Computed values

HfS2 in No. 166 / r²SCAN+rVV10 / K0 39 GPa [lab value: HfS2 (P-3m1): bulk modulus = 31.9 GPa]
Pt5Cd in No. 65 / SevenNet-l3i5 (machine-learned potential) / K0 213 GPa